First-principles data

(10-10) surface of wurtzite (P63mc) GaN, at a water chemical potential of -1.0 eV relative to the isolated molecule at 0 K, lowest termination found / r²SCAN+rVV10 (remark: not checked against measurements) / H2O coverage: 6.1 H2O per nm²